## NaMg$_{2}$Pd$_{2}$Pt [P4/mmm, tetragonal]
PBEsol results
electron-phonon resistivity ρ$_{e}$-ph at 300 K in the lowest-resistivity direction (SOC included): 3.12 μΩ-cm
electrical resistivity anisotropy ratio (max/min) including spin-orbit coupling: 1.49
phonon-limited resistivity at 77 K from the Ziman formula, including spin-orbit coupling: 0.67 μΩ-cm
temperature coefficient of resistivity (TCR) due to electron-phonon scattering at 300 K, including spin-orbit interaction: 0.354 % per K
τ$_{Drude}$ (300 K, SOC): 37.3 fs
Drude plasma frequency ω$_{p}$ from PBEsol with SOC: 6.11 eV

## ordered Hf$_{0.5}$Ti$_{0.5}$Os [Fm$\bar{3}$m, cubic]
PBEsol results
electron-phonon resistivity ρ$_{e}$-ph at 300 K in the lowest-resistivity direction (SOC included): 6.55 μΩ-cm
electrical resistivity anisotropy ratio (max/min) including spin-orbit coupling: 1
phonon-limited resistivity at 77 K from the Ziman formula, including spin-orbit coupling: 0.84 μΩ-cm
temperature coefficient of resistivity (TCR) due to electron-phonon scattering at 300 K, including spin-orbit interaction: 0.38 % per K
τ$_{Drude}$ (300 K, SOC): 74.9 fs
Drude plasma frequency ω$_{p}$ from PBEsol with SOC: 3.16 eV

## Pt$_{4}$ZnAlSi [P4/mmm, tetragonal]
PBEsol results
electron-phonon resistivity ρ$_{e}$-ph at 300 K in the lowest-resistivity direction (SOC included): 3.71 μΩ-cm
electrical resistivity anisotropy ratio (max/min) including spin-orbit coupling: 1.73
phonon-limited resistivity at 77 K from the Ziman formula, including spin-orbit coupling: 0.90 μΩ-cm
temperature coefficient of resistivity (TCR) due to electron-phonon scattering at 300 K, including spin-orbit interaction: 0.363 % per K
τ$_{Drude}$ (300 K, SOC): 24.3 fs
Drude plasma frequency ω$_{p}$ from PBEsol with SOC: 6.24 eV

## TcOsAl$_{2}$ [P4/nmm, tetragonal]
PBEsol results
electron-phonon resistivity ρ$_{e}$-ph at 300 K in the lowest-resistivity direction (SOC included): 22.88 μΩ-cm
electrical resistivity anisotropy ratio (max/min) including spin-orbit coupling: 6.15
phonon-limited resistivity at 77 K from the Ziman formula, including spin-orbit coupling: 4.46 μΩ-cm
temperature coefficient of resistivity (TCR) due to electron-phonon scattering at 300 K, including spin-orbit interaction: 0.374 % per K
τ$_{Drude}$ (300 K, SOC): 12.7 fs
Drude plasma frequency ω$_{p}$ from PBEsol with SOC: 3.48 eV

## LuScRh$_{2}$ [Fm$\bar{3}$m, cubic]
PBEsol results
electron-phonon resistivity ρ$_{e}$-ph at 300 K in the lowest-resistivity direction (SOC included): 4.01 μΩ-cm
electrical resistivity anisotropy ratio (max/min) including spin-orbit coupling: 1
phonon-limited resistivity at 77 K from the Ziman formula, including spin-orbit coupling: 0.69 μΩ-cm
temperature coefficient of resistivity (TCR) due to electron-phonon scattering at 300 K, including spin-orbit interaction: 0.358 % per K
τ$_{Drude}$ (300 K, SOC): 57.9 fs
Drude plasma frequency ω$_{p}$ from PBEsol with SOC: 4.59 eV